Crystal  Space group  System  Functional  Result
YCo2B2  I4/mmm  -  LDA  average DOS within approximately ±0.2 eV of the Fermi level 0.320 states/eV per atom
Pd6BiAs  R-3m  +1.5% uniaxial strain along [0001]  PBEsol  average DOS within approximately ±0.2 eV of the Fermi level 0.613 states/eV per atom; elastic strain energy 1.783 meV/atom; uniaxial normal stress (compression negative) 2.296 GPa
La4RhAg3  Pmm2  -  r2SCAN  volume 27.6 A^3/atom
C4H12F4O2Se2Sn2  P-1  at 1.5 GPa  HSE06+D3(BJ)  conduction-band effective mass 1.36 m_0